Calculated properties

Q: What does DFT-PBEsol give for the Cr_Hf^× defect in HfZrCr4 (space group No. 216) (supercell of 24 atoms)?
A: The density of electronic states g(E) within roughly 0.4 eV on either side of the Fermi level is 0.831 states/eV per atom, the spin polarization around the Fermi energy is 6.55 %, the cell spin magnetic moment is 0.227 Bohr magnetons and the maximum local spin moment is 1.135 Bohr magnetons.

Q: What does DFT-HSE06 give for the Hf_Mo defect (next to 9 Ge) in TaMo3Ge7Si (space group No. 6) (1 out of 6)?
A: The density of electronic states g(E) within roughly 0.4 eV on either side of the Fermi level is 0.258 states/eV per atom.